{"compound": "otherwise H-covered Si(001)-2×1 with unrebonded SB steps", "system": "reaction GaCl3(g) → GaCl2* + Cl* (dissociative adsorption) at two neighbouring atoms of a step's edge (bare Si and bare Si), 4.73 nm² cell", "method": "r2SCAN+rVV10", "difference in zero-point energy between the product and the separated reactants (product minus reactants) [eV]": 0.04}
{"compound": "amorphous SiOCN with 11% H (modelled as Si40O40N18C10H14)", "system": "reaction Si-N + H2 → Si-H + H-N of one molecule with one Si-N bond, at one 1.73 Å bond picked for a low transition state, with the attacked Si bonded to 2 O, 1 N and 1 C, and the leaving N to 3 Si at angles of 107° and 135° to the bond", "method": "r2SCAN+rVV10", "remark": "the glass is a bond-switching model; the attacked bond doesn't fully break", "ΔZPE of reaction (vs. free molecule + bare glass) [eV]": 0.28}
{"compound": "Al-adatom-stabilized clean AlN(000-1)-(2×2) surface", "system": "reaction In(CH3)3(g) → In(CH3)2* + CH3* (dissociative adsorption; In(CH3)2 goes to the N rest atom and CH3 to the Al adatom) at an adatom and the nearest rest atom (bare Al and bare N), 1.00 nm² surface cell", "method": "r2SCAN+rVV10", "remark": "other bonds change too", "difference in zero-point energy between the product and the separated reactants (product minus reactants) [eV]": 0.01}
{"compound": "otherwise H-saturated 4H-SiC(000-1)", "system": "reaction Cl* + H* → HCl(g) (recombinative desorption) at two neighbouring top atoms (C-Cl and C-H), 0.98 nm² surface cell", "method": "r2SCAN+rVV10", "change in the reaction energy on including ZPE, with the products fully separated [eV]": -0.16}
{"compound": "clean (-111) facet of monoclinic ZrO2", "system": "reaction Hf(NEtMe)4 → Hf(NEtMe)3* + NEtMe* (dissociative adsorption), 1.33 nm² surface cell", "method": "r2SCAN+rVV10", "difference in zero-point energy between the product and the separated reactants (product minus reactants) [eV]": 0.03}
{"compound": "RuAl (110) surface, no adsorbates", "system": "etch step HBr(g) → Br (on 2 Ru) + H (on 2 Ru) (HBr breaking its H-Br bond), 1.00 nm² surface cell", "method": "r2SCAN+rVV10", "remark": "a state may be no true minimum; its electronic state is in doubt; r2SCAN+rVV10's magnetism here may be an artefact", "reaction ZPE change, ΔZPE_rxn (product minus separated reactants) [eV]": 0.01}
{"compound": "otherwise clean pseudomorphic Si0.5Ge0.5(001)-2×1 on Si (−2.0% in-plane strain)", "system": "reaction PH2* → PH* + H* (decomposition of an adsorbed fragment; the group's H moves to a surface Si atom that is two bonds from its site, and its P atom bonds to a surface Ge atom that is two bonds from its site) at the two atoms of one dimer (Si-PH2 and Si-H), 2.36 nm² surface cell", "method": "r2SCAN+rVV10", "remark": "a state with two lone dangling bonds may have a lower, spin-polarized form; one random arrangement of the alloy; the reference surface relaxed to a lower form", "zero-point energy correction to the reaction energy [eV]": 0.00}
{"compound": "NiO (100) surface, no adsorbates", "system": "etch step HCl(g) → Cl (on 1 Ni) + H (on 1 O) (HCl splitting its H-Cl bond, starting over Ni and O), 1.38 nm² surface cell", "method": "r2SCAN+rVV10", "remark": "no Hubbard U", "reaction ZPE change, ΔZPE_rxn (product minus separated reactants) [eV]": 0.14}